Simulation summary

Calculations on the (100) surface of C2SO4F4 [P21/c] with r2SCAN+rVV10 yield an ionization potential (IP) of 8.82 eV.
Calculations on the (1 1 2) facet of scheelite-type silver perrhenate with r2SCAN yield an ionization potential (IP) of 7.34 eV.
Calculations on the (011) surface of Dy3TaO7 [C2221] with r2SCAN (remark: 4f levels left out) yield an ionization potential (IP) of 6.42 eV.
With r2SCAN, we obtain for the (1 0 0) facet of Ti2VO6 [P42/mnm] an ionization potential (IP) of 5.84 eV.
With r2SCAN+rVV10, we obtain for the (0 0 1) facet of thallium chromate (Tl2CrO4) [Pnma] (spin-restricted) an ionization potential (IP) of 5.87 eV.
Calculations on the (11-2) surface of Ga2Sn2O7 [C2/c] with r2SCAN yield an ionization potential (IP) of 7.50 eV.
Calculations on the (0 0 1) facet of Rb2BaNb2O7 [I4/mmm] with r2SCAN yield an ionization potential (IP) of 3.63 eV.
Calculations on the (001) surface of HfSe2S [P21/m] with r2SCAN+rVV10 yield an ionization potential (IP) of 5.77 eV.
Calculations on the (1 0 0) facet of SrH(OH) [P21/m] with r2SCAN yield an ionization potential (IP) of 5.14 eV.
With r2SCAN, we obtain for the (1 0 1) facet of CsSrP [Pnma] an ionization potential (IP) of 1.88 eV.
With r2SCAN+U, we obtain for the (1 1 0) facet of ureyite (NaCrSi2O6) an ionization potential (IP) of 6.20 eV.
Calculations on the (1 0 0) facet of NaTbO2 [I41/amd] with r2SCAN (remark: 4f levels left out) yield an ionization potential (IP) of 4.61 eV.
Calculations on the (101) surface of LaSb3Se6 [P21/m] with r2SCAN yield an ionization potential (IP) of 5.50 eV.
With r2SCAN+U, we obtain for the (2 1 -1) facet of Y2FeCrO6 [P21/c] an ionization potential (IP) of 5.67 eV.
With r2SCAN+D4, we obtain for the (0001) facet of Ge2Te3 [P-31m] an ionization potential (IP) of 5.55 eV.
With r2SCAN+rVV10, we obtain for the (001) surface of ScAsS [P4/nmm] an ionization potential (IP) of 5.70 eV.
Calculations on the (1 0 0) facet of orthorhombic indium tungstate with r2SCAN yield an ionization potential (IP) of 8.26 eV.
With r2SCAN+rVV10, we obtain for the (1 0 0) facet of CsTaN2 [I-42d] an ionization potential (IP) of 3.06 eV.
Calculations on the (011) surface of Y2TeSe2 [Immm] with r2SCAN+rVV10 yield an ionization potential (IP) of 5.81 eV.
Calculations on the (1 1 0) facet of La4SnO8 [C2/m] with r2SCAN+U+rVV10 yield an ionization potential (IP) of 4.19 eV.
Calculations on the (1 0 0) facet of AgAuS2 [C2/m] with r2SCAN yield an ionization potential (IP) of 6.02 eV.
With r2SCAN+rVV10, we obtain for the (0001) surface of Ca2Bi2Se5 [P-3m1] an ionization potential (IP) of 6.33 eV.
Calculations on the (11-24) surface of BaF2 [P63/mmc] with r2SCAN yield an ionization potential (IP) of 6.04 eV.
Calculations on the (1 0 0) facet of Na3SbTe3 [P213] with r2SCAN+rVV10 yield an ionization potential (IP) of 4.91 eV.